DFT results

Within SevenNet-l3i5 (machine-learned potential), orthorhombic Sr₃SeTe₂ (Immm, no. 71) is found to have a volume per atom of 35.8 Å3/atom. A neutral Pd-on-Zn antisite (13-fold site) in HfPdZn4 (P4/mmm) (24-atom cell, from the pure elements) was studied in r2SCAN, where its defect formation enthalpy ΔHf equals -0.93 eV.